| formula | space group | system | theory | work function φ [eV] |
|---|---|---|---|---|
| SnCoTi (100) surface | Pnma | film thickness 12.4 Å | HISS | 4.25 |
| SnGeBi4Te8 | - | Pb(Bi) center (site 2 of 2) in a sheet, 1-in-8 replacement | r2SCAN | 5.28 |
| VW2GeSi5 | Fmm2 | (010) surface, 20.4 Å film | r2SCAN | 4.31 |
| WTa (110) surface | Fd-3m | film thickness 6.8 Å | HSE06 | 4.89 |